With r2SCAN+rVV10, we obtain for the reaction Pb(NMe2)* + F* + HNMe2(g) → Pb(NMe2)2* + HF(g) at a top Pb atom (originally bonded to 7 F) on (111)-oriented β-PbF2 surface (1.35 nm² slab cell) (remark: not checked against measurements; may include a rearrangement of the surface) a reaction energy of ligand uptake of 1.24 eV.
Calculations on the reaction N-H* + SiHMe(OEt)2 → N-SiHMe(OEt)* + EtOH (first ligand exchange) on β-Si3N4(0001) with 6.0 NH2 and 6.0 NH per nm² (1.50 nm² cell) with rev-vdW-DF2//r2SCAN+rVV10 (remark: not checked against measurements) yield an energy change on reactant adsorption (adsorbed minus separated) of -0.66 eV, an overall reaction energy ΔE (isolated reactants → isolated products) of 0.09 eV, an energy of the separated products relative to the separated reactants for the best site identified of 0.01 eV, an energy of reaction with all products still adsorbed, relative to the isolated reactants of -0.05 eV and a gaseous product desorption energy of 0.14 eV.